DFT results

Compound  Symmetry  System  Functional  Result
zircon-type ZrSiO$_4$  -  Al–F defect pair (Al$_\text{Si}$–F$_\text{O}$)  r²SCAN  (0/-) CTL above the VBM 5.28 eV
CaZnSi(10$\bar{1}$0) surface  P6$_3$/mmc  half a layer of Ca termination above ZnSi  r²SCAN  directionally averaged tensile surface stress -0.5 N/m
TaO$_2$At  Cmcm  -  r²SCAN+rVV10  calculated energy gap 0.40 eV
MgHgSe$_2$(11$\bar{2}$0) surface  R3m  MgHgSe$_2$ termination above MgHgSe$_2$, from the bulk band edges  HSE06  E$_{vac}$ − E$_{VBM}$ 5.99 eV